First-principles data

formula & space group & theory & remark & formation enthalpy [eV/atom] & experimental value \\
\hline
Pd$_{2}$SnGe & Pmn2$_{1}$ & PET-MAD-S 1.6 (machine-learned potential) & - & -0.45 & - \\
BiPTa$_{2}$O$_{4}$Se$_{4}$ & Cm & PBEsol & - & -1.31 & - \\
CuCo$_{4}$AlSe$_{8}$ & F-43m & SevenNet-l3i5 (machine-learned potential) & - & -0.36 & - \\
Fe$_{2}$CoNiB$_{4}$ & Pm & LDA & - & -0.49 & - \\
Hf2Zr3Si2N3 & Immm & PBEsol & - & -1.10 & - \\
sinoite (disilicon dinitride oxide) & - & WC & doubtful: it includes the strain energy of another functional's geometry & -1.66 & formation enthalpy = -925 kJ/mol (sinoite, 298.15 K) \\
CoNiAl2 & P4/mmm & PBEsol & - & -0.61 & - \\
TiIrSi$_{2}$ & P2$_{1}$/m & PBE & doubtful: it includes the strain energy of another functional's geometry & -0.59 & - \\
LaYH6O6 & P-6 & LDA & - & -2.23 & - \\
LiIrGa2 & Fm-3m & PBEsol & - & -0.50 & - \\
RuAsP & Pmn2$_{1}$ & LDA & doubtful: it includes the strain energy of another functional's geometry & -0.55 & - \\
ordered GeS$_{0.25}$Se$_{0.25}$Te$_{0.5}$ & Pmm2 & PBE & - & -0.13 & - \\